DFT results

Task: estimate the HSE06 on r²SCAN geometries result for an O atom (bonded to 1 In and 3 Zn; to 4 Zn without the defect; 3.55 Å from the defect) at an O vacancy (charge +2; the missing O was bonded to 1 Ga and 2 Zn; nearest metals Zn at 2.0 Å, Ga at 2.4 Å, Zn at 2.7 Å, Zn at 2.8 Å and Ga at 3.3 Å) in a-InGaZnO (In:Ga:Zn = 2:1:3) (remark: such values missed their lab check; a learned potential made the glass; includes a lasting rearrangement of the glass).
Answer: ¹⁷O quadrupole coupling constant (C_Q) 3.30 MHz

Task: estimate the HSE06 on r²SCAN geometries result for an O atom (neighbours Ga at 1.87 Å (which has 4 O), Ga at 1.88 Å (4 O), Ga at 1.92 Å (4 O); 2.56 Å from the defect) at an O vacancy holding one H (charge +1; as H on metal; the missing O was bonded to 3 Ga; nearest metals Ga at 1.9 Å, Ga at 2.2 Å, Ga at 2.6 Å, Ga at 2.7 Å and Ga at 2.9 Å) in Ga2O3 in the amorphous phase (remark: such values missed their lab check; a learned potential made the glass).
Answer: ¹⁷O quadrupole coupling constant (C_Q) 6.37 MHz and quadrupolar asymmetry parameter η_Q 0.13

Task: estimate the HSE06 on r²SCAN geometries result for an O atom (bonded to 2 Ga and 1 Zn; 2.97 Å from the defect) at interstitial H (charge -1; as H on metal; nearest metals In at 1.7 Å, Ga at 1.8 Å, Ga at 2.5 Å, Zn at 3.1 Å and Ga at 3.4 Å) in a-InGaZnO (In:Ga:Zn = 1:2:1) (remark: such values missed their lab check; a learned potential made the glass; usually not the lowest form at this charge; includes a lasting rearrangement of the glass).
Answer: ¹⁷O quadrupole coupling constant (C_Q) 6.71 MHz

Task: estimate the HSE06 on r²SCAN geometries result for an O atom (bonded to 2 Ga and 1 Zn; 2.50 Å from the defect) at interstitial H (charge +1; as a hydroxyl; nearest metals Ga at 2.3 Å, Zn at 2.4 Å, Zn at 2.5 Å, Ga at 2.7 Å and Ga at 2.8 Å) in amorphous oxide of Ga and Zn in the atomic ratio 1:1 (remark: such values missed their lab check; a learned potential made the glass).
Answer: ¹⁷O quadrupole coupling constant (C_Q) 4.64 MHz

Q: What does r2SCAN give for an O atom (bonded to 2 In and 1 Ga; 3.79 Å from the defect) at an O vacancy (charge +2; the missing O was bonded to 3 Ga; nearest metals Ga at 1.8 Å, Ga at 2.1 Å, Ga at 2.8 Å, In at 3.1 Å and Ga at 3.5 Å) in amorphous In-Ga oxide (In:Ga = 1:2) (remark: such values missed their lab check; a learned potential made the glass)?
A: The ¹⁷O quadrupole coupling constant (C_Q) is 4.45 MHz and the quadrupolar asymmetry parameter η_Q is 0.82.

Task: estimate the HSE06 on r²SCAN geometries result for an O atom (bonded to 1 In and 3 Zn; 2.87 Å from the defect) at two interstitial H from a split H2 (charge 0; as one H on metal and a hydroxyl; the metals nearest to either H are Zn at 1.7 Å, Zn at 1.7 Å, Zn at 2.3 Å, Zn at 2.4 Å and Zn at 2.6 Å) in amorphous oxide of In and Zn in the atomic ratio 1:5 (remark: such values missed their lab check; a learned potential made the glass).
Answer: ¹⁷O quadrupole coupling constant (C_Q) 2.24 MHz

Task: estimate the HSE06 on r²SCAN geometries result for an O atom (bonded to 1 Ga and 3 Zn; 3.04 Å from the defect) at interstitial H (charge -1; as a hydroxyl; nearest metals Ga at 2.2 Å, Ga at 2.5 Å, Zn at 2.6 Å, Zn at 2.6 Å and Zn at 2.9 Å) in amorphous oxide of Ga and Zn in the atomic ratio 1:5 (remark: such values missed their lab check; a learned potential made the glass; it may ionize in a larger cell; metals trap two of the electrons, and in HSE06 such forms are almost never as stable as charge +1).
Answer: ¹⁷O quadrupole coupling constant (C_Q) 3.32 MHz

Task: estimate the r2SCAN result for an O atom (bonded to 1 In and 4 Zn; to 1 In and 3 Zn without the defect; 3.00 Å from the defect) at interstitial H (charge -1; as H on metal; nearest metals Zn at 1.8 Å, Ga at 1.8 Å, Zn at 2.2 Å, Zn at 2.5 Å and Zn at 2.7 Å) in amorphous In-Ga-Zn oxide (In:Ga:Zn = 1:1:4) (remark: such values missed their lab check; a learned potential made the glass; usually not the lowest form at this charge).
Answer: ¹⁷O quadrupole coupling constant (C_Q) -2.89 MHz and quadrupolar asymmetry parameter η_Q 0.41

Q: What does HSE06 on r²SCAN geometries give for an O atom (bonded to 3 Ga; 3.94 Å from the defect) at interstitial H (charge -1; as a hydroxyl; nearest metals Ga at 2.4 Å, Ga at 2.5 Å, Ga at 2.8 Å, Ga at 3.0 Å and Ga at 3.2 Å) in amorphous oxide of Ga and Zn in the atomic ratio 5:1 (remark: such values missed their lab check; a learned potential made the glass; metals trap two of the electrons; includes a lasting rearrangement of the glass)?
A: The ¹⁷O quadrupole coupling constant (C_Q) is 3.77 MHz.

Task: estimate the r2SCAN result for an O atom (bonded to 2 Ga and 1 Zn; 3.22 Å from the defect) at an O vacancy holding one H (charge +1; as H on metal; the missing O was bonded to 2 Ga and 1 Zn; nearest metals Ga at 1.8 Å, Zn at 2.1 Å, Ga at 2.7 Å, Ga at 3.6 Å and Ga at 3.6 Å) in amorphous Ga-Zn oxide (Ga:Zn = 2:1) (remark: such values missed their lab check; a learned potential made the glass).
Answer: ¹⁷O quadrupole coupling constant (C_Q) 4.22 MHz and quadrupolar asymmetry parameter η_Q 0.71

Q: What does HSE06 on r²SCAN geometries give for an O atom (bonded to 3 In and 1 Zn; 3.87 Å from the defect) at interstitial H (charge -1; as H on metal; nearest metals In at 1.8 Å, Zn at 1.9 Å, In at 2.8 Å, Zn at 2.9 Å and In at 2.9 Å) in amorphous oxide of In and Zn in the atomic ratio 5:1 (remark: such values missed their lab check; a learned potential made the glass; usually not the lowest form at this charge)?
A: The ¹⁷O quadrupole coupling constant (C_Q) is 1.70 MHz.

Q: What does r2SCAN give for an O atom (bonded to 2 In and 2 Zn; 3.29 Å from the defect) at an O vacancy with one H 2.6 Å away (charge -1; as H on metal; the missing O was bonded to 2 In and 2 Zn; the metals nearest to the vacant site are Zn at 1.6 Å, In at 1.9 Å, In at 2.1 Å, Zn at 2.5 Å and Zn at 3.5 Å) in a-InGaZnO (In:Ga:Zn = 2:1:1) (remark: such values missed their lab check; a learned potential made the glass; metals trap two of the electrons, and in HSE06 such forms are almost never as stable as charge +1)?
A: The ¹⁷O quadrupole coupling constant (C_Q) is 1.39 MHz and the quadrupolar asymmetry parameter η_Q is 0.76.

Task: estimate the r²SCAN with semicore states result for an O atom (bonded to 1 In and 2 Ga at 1.81 to 2.10 Å) in a-InGaZnO (In:Ga:Zn = 1:4:1) (defect-free, melt-quenched sample 3) (remark: such values missed their lab check; a learned potential made the glass; the sign means little, as η is near 1).
Answer: ¹⁷O quadrupole coupling constant (C_Q) 3.43 MHz

Q: What does HSE06 on r²SCAN geometries give for an O atom (bonded to 1 In and 3 Ga; 2.95 Å from the defect) at an O vacancy holding two H (charge +2; as one H on metal and a hydroxyl; the missing O was bonded to 3 Ga; nearest metals Ga at 1.9 Å, Ga at 2.0 Å, Ga at 2.4 Å, In at 3.3 Å and Ga at 3.3 Å) in amorphous In-Ga oxide (In:Ga = 1:1) (remark: such values missed their lab check; a learned potential made the glass)?
A: The ¹⁷O quadrupole coupling constant (C_Q) is -3.40 MHz.

Task: estimate the HSE06 on r²SCAN geometries result for an O atom (bonded to 2 Ga and 1 Zn; 3.24 Å from the defect) at interstitial H (charge -1; as H on metal; nearest metals Zn at 1.7 Å, Zn at 1.7 Å, Ga at 2.6 Å, Ga at 3.0 Å and Zn at 3.6 Å) in a-InGaZnO (In:Ga:Zn = 1:3:2) (remark: such values missed their lab check; a learned potential made the glass; usually not the lowest form at this charge).
Answer: ¹⁷O quadrupole coupling constant (C_Q) 6.36 MHz

Task: estimate the r2SCAN result for an O atom (bonded to 4 In; 3.68 Å from the defect) at interstitial H (charge +1; as a hydroxyl; nearest metals Zn at 2.3 Å, Zn at 2.4 Å, In at 2.7 Å, Zn at 2.9 Å and In at 2.9 Å) in amorphous oxide of In and Zn in the atomic ratio 2:1 (remark: such values missed their lab check; a learned potential made the glass).
Answer: ¹⁷O quadrupole coupling constant (C_Q) 2.66 MHz and quadrupolar asymmetry parameter η_Q 0.81

Task: estimate the r²SCAN with semicore states result for an O atom (bonded to 2 In and 1 Zn at 1.91 to 2.12 Å) in amorphous oxide of In and Zn in the atomic ratio 1:2 (defect-free, melt-quenched sample 4) (remark: such values missed their lab check; a learned potential made the glass).
Answer: ¹⁷O quadrupole coupling constant (C_Q) 5.56 MHz

Q: What does HSE06 on r²SCAN geometries give for an O atom (bonded to 4 In; 3.19 Å from the defect) at interstitial H (charge -1; as a hydroxyl; nearest metals In at 2.5 Å, In at 2.6 Å, In at 2.7 Å, In at 2.8 Å and In at 2.9 Å) in In2O3 in the amorphous phase (remark: such values missed their lab check; a learned potential made the glass; it may ionize in a larger cell; metals trap two of the electrons, and in HSE06 such forms are almost never as stable as charge +1; includes a lasting rearrangement of the glass)?
A: The ¹⁷O quadrupole coupling constant (C_Q) is 1.30 MHz.

Task: estimate the r2SCAN result for an O atom (bonded to 4 In; 2.83 Å from the defect) at an O vacancy (charge +2; the missing O was bonded to 4 In; nearest metals In at 2.2 Å, In at 2.4 Å, In at 2.6 Å, In at 2.7 Å and In at 3.5 Å) in amorphous oxide of In and Ga in the atomic ratio 2:1 (remark: such values missed their lab check; a learned potential made the glass).
Answer: ¹⁷O quadrupole coupling constant (C_Q) 2.71 MHz and quadrupolar asymmetry parameter η_Q 0.66

Task: estimate the HSE06 on r²SCAN geometries result for an O atom (bonded to 4 In; 1.86 Å from the defect) at an O vacancy (charge +2; the missing O was bonded to 3 In and 1 Ga; nearest metals In at 2.0 Å, In at 2.0 Å, Ga at 2.2 Å, In at 2.6 Å and Ga at 3.7 Å) in amorphous oxide of In and Ga in the atomic ratio 3:1 (remark: such values missed their lab check; a learned potential made the glass).
Answer: ¹⁷O quadrupole coupling constant (C_Q) 2.33 MHz

Q: What does r2SCAN give for an O atom (bonded to 1 In, 1 Ga and 2 Zn; 2.58 Å from the defect) at interstitial H (charge -1; as H on metal; nearest metals In at 1.9 Å, In at 2.1 Å, Zn at 2.7 Å, Zn at 2.9 Å and In at 3.1 Å) in a-InGaZnO (In:Ga:Zn = 5:1:6) (remark: such values missed their lab check; a learned potential made the glass; usually not the lowest form at this charge)?
A: The ¹⁷O quadrupole coupling constant (C_Q) is -3.96 MHz and the quadrupolar asymmetry parameter η_Q is 0.69.

Q: What does HSE06 on r²SCAN geometries give for an O atom (neighbours Ga at 1.87 Å (which has 5 O), Zn at 1.87 Å (4 O), Zn at 2.00 Å (5 O); 3.89 Å from the defect) at an O vacancy holding one H (charge -1; as H on metal; the missing O was bonded to 1 In, 1 Ga and 2 Zn; nearest metals Zn at 1.5 Å, Ga at 1.7 Å, Zn at 2.0 Å, In at 2.6 Å and Ga at 3.5 Å) in amorphous In-Ga-Zn oxide (In:Ga:Zn = 1:3:6) (remark: such values missed their lab check; a learned potential made the glass; metals trap two of the electrons, and in HSE06 such forms are almost never as stable as charge +1)?
A: The ¹⁷O quadrupole coupling constant (C_Q) is 5.94 MHz and the quadrupolar asymmetry parameter η_Q is 0.47.

Q: What does HSE06 on r²SCAN geometries give for an O atom (bonded to 1 In and 2 Ga; 3.16 Å from the defect) at an O vacancy holding one H (charge -1; as H on metal; the missing O was bonded to 1 In and 2 Ga; nearest metals Ga at 1.4 Å, Ga at 1.6 Å, In at 2.4 Å, Ga at 2.9 Å and Ga at 3.4 Å) in amorphous oxide of In and Ga in the atomic ratio 1:5 (remark: such values missed their lab check; a learned potential made the glass; metals trap two of the electrons, and in HSE06 such forms are almost never as stable as charge +1)?
A: The ¹⁷O quadrupole coupling constant (C_Q) is 5.85 MHz.

Task: estimate the r²SCAN with semicore states result for an O atom (bonded to 1 In and 3 Zn at 2.01 to 2.10 Å) in a-InGaZnO (In:Ga:Zn = 5:1:3) (defect-free, melt-quenched sample 6) (remark: such values missed their lab check; a learned potential made the glass).
Answer: ¹⁷O quadrupole coupling constant (C_Q) 3.78 MHz

Q: What does HSE06 on r²SCAN geometries give for an O atom (bonded to 3 In and 1 Ga; 3.97 Å from the defect) at an O vacancy (charge +2; the missing O was bonded to 2 In and 1 Ga; nearest metals Ga at 1.3 Å, In at 2.4 Å, In at 2.5 Å, Zn at 2.9 Å and In at 3.3 Å) in a-InGaZnO (In:Ga:Zn = 10:1:1) (remark: such values missed their lab check; a learned potential made the glass; includes a lasting rearrangement of the glass)?
A: The ¹⁷O quadrupole coupling constant (C_Q) is 1.98 MHz.

Q: What does r2SCAN give for an O atom (bonded to 1 Ga and 3 Zn; 2.78 Å from the defect) at an O vacancy with one H 3.4 Å away (charge -1; as H on metal; the missing O was bonded to 3 In and 1 Ga; the metals nearest to the vacant site are Ga at 1.5 Å, Zn at 1.9 Å, Ga at 2.2 Å, Zn at 3.2 Å and Ga at 3.3 Å) in InGaZnO4 in the amorphous phase (remark: such values missed their lab check; a learned potential made the glass; metals trap two of the electrons, and in HSE06 such forms are almost never as stable as charge +1)?
A: The ¹⁷O quadrupole coupling constant (C_Q) is -3.33 MHz and the quadrupolar asymmetry parameter η_Q is 0.70.

Q: What does LAK on r²SCAN geometries give for an O atom (bonded to 1 In and 3 Zn; 3.18 Å from the defect) at interstitial H (charge -1; as H on metal; nearest metals Zn at 1.7 Å, In at 1.9 Å, Zn at 2.2 Å, In at 2.5 Å and Zn at 2.9 Å) in amorphous oxide of In and Zn in the atomic ratio 1:3 (remark: such values missed their lab check; a learned potential made the glass; usually not the lowest form at this charge)?
A: The ¹⁷O quadrupole coupling constant (C_Q) is 3.20 MHz.

Task: estimate the HSE06 on r²SCAN geometries result for an O atom (bonded to 2 In and 1 Ga; to 2 In and 2 Ga without the defect; 3.11 Å from the defect) at interstitial H (charge +1; as a hydroxyl; nearest metals Ga at 2.6 Å, Zn at 2.6 Å, In at 2.7 Å, In at 2.7 Å and In at 2.7 Å) in a-InGaZnO (In:Ga:Zn = 2:3:1) (remark: such values missed their lab check; a learned potential made the glass; the structure isn't a minimum in HSE06; includes a lasting rearrangement of the glass).
Answer: ¹⁷O quadrupole coupling constant (C_Q) 5.68 MHz

Q: What does LAK on r²SCAN geometries give for an O atom (bonded to 1 Ga and 3 Zn; 3.60 Å from the defect) at an O vacancy (charge 0; the missing O was bonded to 2 Ga and 1 Zn; nearest metals Zn at 1.5 Å, Ga at 1.9 Å, Ga at 2.4 Å, Zn at 3.2 Å and Zn at 3.4 Å) in amorphous oxide of Ga and Zn in the atomic ratio 1:2 (remark: such values missed their lab check; a learned potential made the glass)?
A: The ¹⁷O quadrupole coupling constant (C_Q) is 3.27 MHz.

Q: What does r2SCAN give for an O atom (bonded to 1 In and 2 Ga; to 2 In and 2 Ga without the defect; 3.68 Å from the defect) at an O vacancy (charge 0; the missing O was bonded to 2 In and 2 Zn; nearest metals Zn at 1.4 Å, Zn at 1.5 Å, In at 2.4 Å, In at 2.6 Å and Zn at 3.6 Å) in amorphous In-Ga-Zn oxide (In:Ga:Zn = 3:1:1) (remark: such values missed their lab check; a learned potential made the glass)?
A: The ¹⁷O quadrupole coupling constant (C_Q) is 4.68 MHz and the quadrupolar asymmetry parameter η_Q is 0.26.

Task: estimate the r2SCAN result for an O atom (bonded to 1 In, 1 Ga and 2 Zn; 3.20 Å from the defect) at an O vacancy (charge +2; the missing O was bonded to 2 In, 1 Ga and 1 Zn; nearest metals In at 2.0 Å, Ga at 2.1 Å, In at 2.6 Å, Zn at 2.8 Å and Zn at 3.2 Å) in a-InGaZnO (In:Ga:Zn = 3:1:2) (remark: such values missed their lab check; a learned potential made the glass; includes a lasting rearrangement of the glass; the sign means little, as η is near 1).
Answer: ¹⁷O quadrupole coupling constant (C_Q) 1.73 MHz and quadrupolar asymmetry parameter η_Q 0.91

Q: What does r2SCAN give for an O atom (bonded to 3 In and 1 Zn; 3.24 Å from the defect) at an O vacancy (charge +2; the missing O was bonded to 2 In, 1 Ga and 1 Zn; nearest metals In at 2.4 Å, In at 2.5 Å, Ga at 2.6 Å, Zn at 2.9 Å and Zn at 3.0 Å) in a-InGaZnO (In:Ga:Zn = 3:2:1) (remark: such values missed their lab check; a learned potential made the glass)?
A: The ¹⁷O quadrupole coupling constant (C_Q) is -3.60 MHz and the quadrupolar asymmetry parameter η_Q is 0.81.